| formula | system | theory | net spin on the atom (in its Voronoi cell) [electrons] |
|---|---|---|---|
| m-HfO₂ | Ti(Hf)–F(O) pair, charge 0, spin 1/2, on the O site with 3 Hf at a mean 2.08 Å, about C1 symmetry, nucleus: Hf with 7 O at 2.04 to 2.25 Å, 3.32 Å from the atom with the most spin | DD-PBE0 on HSE06 geometries | 0.001 |